HgBa2Ca2Cu3O8 (P4/mmm): theory against experiment

### Lattice constant a
| source | value | notes |
|---|---|---|
| experiment | 3.85 Å | Hg-1223 |
| experiment | 3.845 Å | - |
| experiment | 3.85 Å | oxygen content 8+δ |
| DFT-PBEsol | 3.836 Å | calculated |
| DFT-PBE | 3.902 Å | calculated |

### Lattice constant c
| source | value | notes |
|---|---|---|
| experiment | 15.816 Å | HBCCO-1223, 298 K, partly Tl-substituted, excess oxygen, neutron diffraction |
| DFT-PBE | 16.28 Å | calculated |
| DFT-PBEsol | 15.87 Å | calculated |